Simulation summary

Calculations on Sr8Ti5Re3O24 in No. 221 with r2SCAN+U yield a theoretical E_gap of 0.00 eV.
Calculations on Na14LaTcSi4O20 in No. 82 with HSE06 hybrid DFT yield a theoretical E_gap of 2.06 eV.
Calculations on Pt2CuGa in No. 123 with r2SCAN meta-GGA yield a theoretical E_gap of 0.00 eV.
With r2SCAN meta-GGA, we obtain for CaMgRh2O5 in No. 58 a theoretical E_gap of 1.50 eV.